Q: What does LDA give for a two-dimensional crystal of WZrS₄?
A: The DOS within ~0.2 eV of EF is 0.611 states/eV per atom.

Q: What does r²SCAN+rVV10 give for AlBNSb (space group P3m1)?
A: The DOS within ~0.2 eV of EF is 0.241 states/eV per atom.

Q: What does rev-vdW-DF2 give for tetragonal WSi₂ (-3% [100] uniaxial strain)?
A: The DOS within ~0.2 eV of EF is 0.128 states/eV per atom, the energy difference ΔE with respect to the unstrained lattice is 15.51 meV/atom and the σ_uniaxial (tensile > 0) is -12.15 GPa.

Task: estimate the LAK result for NbAg₅Sn₂ (space group Pmm2).
Answer: DOS within ~0.2 eV of EF 0.495 states/eV per atom

Task: estimate the PBEsol result for NbAg (space group Pmma).
Answer: DOS within ~0.2 eV of EF 0.609 states/eV per atom and average Fermi velocity 5.091 10⁵ m/s

Task: estimate the PBEsol result for B2 RuAl (space group Pm-3m) (-1% biaxial strain in the (111) plane).
Answer: DOS within ~0.2 eV of EF 0.763 states/eV per atom, average Fermi velocity 5.744 10⁵ m/s, energy difference ΔE with respect to the unstrained lattice 3.707 meV/atom and half-trace of the in-plane stress tensor (compression negative) -4.621 GPa

Task: estimate the LDA result for Hf2MoNb2N5 (space group I4mm).
Answer: DOS within ~0.2 eV of EF 0.415 states/eV per atom

Q: What does PBEsol give for SrNb₂C₂ (space group P2/m)?
A: The DOS within ~0.2 eV of EF is 0.579 states/eV per atom.

Q: What does SCAN give for GaSb (space group Immm)?
A: The DOS within ~0.2 eV of EF is 0.391 states/eV per atom and the average Fermi velocity is 12.69 10⁵ m/s.

Task: estimate the RPBE result for La₂Mn₂N₃Cl₃ (space group P6̄m2).
Answer: DOS within ~0.2 eV of EF 0.180 states/eV per atom, spin polarization near the Fermi level 6.15 % and largest on-site spin moment 4.372 μ_B

Q: What does PBEsol give for Mo₃Fe₃Sn₂ (space group Amm2) (+1.2% [001] uniaxial strain)?
A: The DOS within ~0.2 eV of EF is 0.649 states/eV per atom, the spin polarization near the Fermi level is 0.58 %, the largest on-site spin moment is 2.248 μ_B, the energy difference ΔE with respect to the unstrained lattice is 1.080 meV/atom and the σ_uniaxial (tensile > 0) is 1.943 GPa.

Task: estimate the PBE result for Ni₃Fe (space group Fm3̄m) (remark: doubtful).
Answer: DOS within ~0.2 eV of EF 0.999 states/eV per atom and spin polarization near the Fermi level -56.91 %